Calculated properties

crystal	system	method	remark	ΔH_298 with respect to the isolated reactants [kJ mol⁻¹]
product complex of the gas-phase oxygen transfer IrCl3 + N2O → IrOCl3 + N2	spin multiplicity 3	r²SCAN-D4//ωB97X-D3(BJ)	not checked against measurements; strong spin-orbit coupling is left out	-133.3
pre-reaction complex of the gas-phase silylation ScBr3 + Si2Cl6 → Sc(SiCl3)Br2 + SiBrCl3	multiplicity = 1	PW6B95-D3(BJ)//ωB97X-D3(BJ)	not checked against measurements	-62.9
an intermediate of the gas-phase addition Ta((CH3)3CN)(N(CH3)2)3 + SiH2Cl2 → Ta(SiH2ClNC(CH3)3)(N(CH3)2)3Cl	singlet, with both the old and the new bonds	r²SCAN-D4//ωB97X-D3(BJ)	not checked against measurements	-10.7
product complex of the gas-phase protonolysis Sc(N(CH3)2)3 + HBr → Sc(N(CH3)2)2Br + HN(CH3)2	multiplicity = 1	PBE0-D3(BJ)//ωB97X-D3(BJ)	not checked against measurements	-267.4
reactant complex of the gas-phase addition Mo((CH3)3CN)2(N(CH3)2)2 + CH3OH → Mo((CH3)3CNH)((CH3)3CN)(N(CH3)2)2(CH3O)	multiplicity = 1	r²SCAN-D4//ωB97X-D3(BJ)	not checked against measurements	-29.1
product complex of the gas-phase protolysis Nb((CH3)3CN)(N(CH3)2)3 + CH3CH(CH3)OH → Nb(CH3CH(CH3)O)((CH3)3CN)(N(CH3)2)2 + HN(CH3)2	multiplicity = 1	ωB97M-V//ωB97X-D3(BJ)	not checked against measurements	-114.4
the reactant complex of the gas-phase abstraction Rh(EtCp)(chd) + Br → Rh(cyclo[C(CH2CH2)CHCHCHCH])(chd) + HBr	doublet; chd: 1,3-cyclohexadiene	PBE0-D3(BJ)//ωB97X-D3(BJ)	not checked against measurements	-107.2
an intermediate of the gas-phase ligand exchange TiHCpCl2 + BH3 → TiH2CpCl + BH2Cl	singlet, with both the old and the new bonds	PW6B95-D3(BJ)//ωB97X-D3(BJ)	not checked against measurements	-99.9
exit-channel complex of the gas-phase WOF4 + Si2Cl6 → WO(SiCl3)F3 + SiCl3F silylation	multiplicity = 1	PW6B95-D3(BJ)//ωB97X-D3(BJ)	not checked against measurements	-37.3
RC of the gas-phase abstraction step H + Sb(N(CH3)2)3 → H2 + Sb(CH3NCH2)(N(CH3)2)2	calculated as a doublet	PBE0-D3(BJ)//ωB97X-D3(BJ)	not checked against measurements	-45.7
prereaction complex for the ligand exchange Al(C2H5)2(CH3)(g) + Zn(C2H5)2(g) → Al(C2H5)3(g) + Zn(C2H5)(CH3)(g)	multiplicity = 1	r²SCAN-D4//ωB97X-D3(BJ)	not checked against measurements	-49.6
the reactant complex of the gas-phase silylation YCl3 + SiH2Cl2 → Y(SiHCl2)Cl2 + HCl	singlet	PW6B95-D3(BJ)//ωB97X-D3(BJ)	not checked against measurements	-64.9
the product complex of the gas-phase abstraction RuCl2(CO)3 + CH3 → RuCl(CO)3 + CH3Cl	doublet	r²SCAN-D4//ωB97X-D3(BJ)	not checked against measurements	-70.8
reactant complex of the gas-phase protolysis Rh(cod)Cp + HBr → Rh(cod)Br + CpH	singlet; cod: 1,5-cyclooctadiene	PBE0-D3(BJ)//ωB97X-D3(BJ)	not checked against measurements	-30.6
the reactant complex of the gas-phase reaction MoCp2 + SiF(OH)(OSiH3)2 → MoH(OSiF(OSiH3)2)Cp2	triplet; second reactant: a molecular model of a silanol beside a fluoride; surface modeled: silica	PBE0-D3(BJ)//ωB97X-D3(BJ)	not checked against measurements	-41.9
product complex of the gas-phase ligand exchange Co(Me-amd)2 + AlH3 → CoH(Me-amd) + AlH2(Me-amd)	quartet; Me-amd: N,N'-dimethylacetamidinate	PBE0-D3(BJ)//ωB97X-D3(BJ)	not checked against measurements	-257.1
the reactant complex of the gas-phase protolysis MoO2I2 + HN(CH3)2 → MoO2(N(CH3)2)I + HI	singlet	r²SCAN-D4//ωB97X-D3(BJ)	not checked against measurements	-77.0
intermediate minimum on the potential energy surface for the gas-phase ligand exchange InH(CH3)2 + BH3 → InH2(CH3) + BH2CH3	in the singlet state, with the new bonds and those yet to be cleaved	PBE0-D3(BJ)//ωB97X-D3(BJ)	not checked against measurements	-128.2
product complex of the gas-phase abstraction Si(CH3)3(N(CH3)2) + O → Si(CH3)3(N(CH2)(CH3)) + OH	spin multiplicity 3	PW6B95-D3(BJ)//ωB97X-D3(BJ)	not checked against measurements	-80.7
the reactant complex of the gas-phase reaction MoO2(acac)2 + C6H5OH → MoO2(OC6H5)(acac) + Hacac	singlet; second reactant: a molecular model of a phenolic hydroxyl; surface modeled: an oxidised carbon mask, or a resist; Hacac: acetylacetone (enol), acac: acetylacetonate	r²SCAN-D4//ωB97X-D3(BJ)	not checked against measurements	-54.1
reactant complex of the gas-phase abstraction Cu(P(CH3)3)(acac) + Cl → Cu(CH3C(O)CHC(CH2)O)(P(CH3)3) + HCl	doublet; acac: acetylacetonate	PW6B95-D3(BJ)//ωB97X-D3(BJ)	not checked against measurements	-236.8
reactant complex of the gas-phase ligand exchange Hf(N(CH3)2)4 + AlH(CH3)2 → HfH(N(CH3)2)3 + Al(N(CH3)2)(CH3)2	multiplicity = 1	PBE0-D3(BJ)//ωB97X-D3(BJ)	not checked against measurements	-117.7
pre-reactive complex for the oxidative addition reaction Ru(CH2CHCH2)2 + Si2H6 → Ru(CH2CHCH2)2(SiH3)2 in the gas phase	multiplicity = 1	ωB97M-V//ωB97X-D3(BJ)	not checked against measurements	-136.2
intermediate of the gas-phase silylation Ta(N(CH3)2)5 + SiH2Cl2 → Ta(N(CH3)2)4(SiHCl2) + HN(CH3)2	multiplicity = 1, with the newly formed H-N bond, the pre-existing Ta-N bond and no other reacting bond	ωB97M-V//ωB97X-D3(BJ)	not checked against measurements	39.5
reactant complex of the gas-phase abstraction Ti(N(CH3)2)2Cl2 + Cl → Ti(CH3NCH2)(N(CH3)2)Cl2 + HCl	calculated as a doublet	PBE0-D3(BJ)//ωB97X-D3(BJ)	not checked against measurements	-165.1
prereaction complex for the ligand exchange NbHF4(g) + AlH3(g) → NbH2F3(g) + AlH2F(g)	multiplicity = 1	ωB97M-V//ωB97X-D3(BJ)	not checked against measurements	-92.1
product complex (PC) for the ligand exchange InCl3(g) + Ga(CH3)3(g) → In(CH3)Cl2(g) + Ga(CH3)2Cl(g)	multiplicity = 1	PW6B95-D3(BJ)//ωB97X-D3(BJ)	not checked against measurements	-163.8
product complex (PC) for the ligand exchange InCl3(g) + SiF4(g) → InCl2F(g) + SiClF3(g)	multiplicity = 1	PBE0-D3(BJ)//ωB97X-D3(BJ)	not checked against measurements	81.6
the product complex of the gas-phase protolysis WH3Br2 + H2 → WH4Br + HBr	doublet	ωB97M-V//ωB97X-D3(BJ)	not checked against measurements; strong spin-orbit coupling is left out	106.0
the reactant complex of the gas-phase oxidative addition NbCp(CO)3 + H2O → NbHCp(OH)(CO)3	singlet	PBE0-D3(BJ)//ωB97X-D3(BJ)	not checked against measurements	-76.9
product complex of the gas-phase abstraction Si(CH3)3(N(CH3)2) + F → Si(CH2)(CH3)2(N(CH3)2) + HF	calculated as a doublet	r²SCAN-D4//ωB97X-D3(BJ)	not checked against measurements	-208.3
intermediate of the gas-phase ligand exchange YCp3 + AlCl3 → YCp2Cl + AlCpCl2	in the singlet state, with the new bonds and those yet to be cleaved	r²SCAN-D4//ωB97X-D3(BJ)	not checked against measurements	-129.4